DFT results

rhombohedral aluminum indium sulfide AlInS2 (space group R-3m) by MACE-MPA-0 (machine-learned potential) => elastic tensor component C44 5.41 GPa, Hill-averaged Poisson ratio 0.365, longitudinal acoustic velocity (polycrystalline average) 4.236 km s⁻¹, transverse acoustic velocity vT in polycrystalline form 1.954 km s⁻¹, ΘD (elastic) 236.8 K